Computed values

Mg₄RhPd₃ (R3̄m) | r²SCAN | D(E_F): 0.23 per eV per atom
calcium ruthenium trioxide (R3̄) | r²SCAN | elastic shear modulus: 53.2 GPa | Young's modulus E: 142 GPa | Poisson's ratio: 0.34 | ρ_calc: 5.03 g/cm^3 | bulk modulus of elasticity: 142 GPa | Ranganathan–Ostoja-Starzewski anisotropy index: 0.32
trimanganese bis(orthophosphate) (P2₁/c) | r2SCAN+U | hole effective mass m_h* at 16° from the (001) normal: 1.8 m0 | hole effective mass along the b axis: 2.9 m0 | hole effective mass m_h* at 16° from [100]: 6.2 m0
Mg₅In₃ (Fmmm) | r²SCAN | cell volume per atom: 22.5 Å^3/atom
C₁₁H₁₂N₂O₃S (P1̄) | r2SCAN+rVV10 | mean Bader atomic volume of carbon: 8.5 Å^3 | mean Bader atomic volume of hydrogen: 5.6 Å^3 | mean Bader atomic volume of oxygen: 15.4 Å^3 | mean Bader atomic volume of nitrogen: 16.1 Å^3 | mean Bader atomic volume of sulfur: 23.7 Å^3
Sr₈Bi₅Cl (I4̄) | r2SCAN+rVV10 shifted to the HSE06 gap | ordinary-ray index of refraction at a wavelength of 589 nm: 4.03 | refractive index for 589 nm light polarised parallel to the c-axis: 4.19
SrLa₂As₂ (P4/mbm) | r2SCAN+rVV10 | ρλ figure of merit along the worst transport axis: 82.4 ×10⁻¹⁶ Ω m²
Y₂Pd₉Zn (P4/mmm) | r²SCAN | reflection dip wavelength λ_dip: 620 nm | reflectance at the dip: 45 %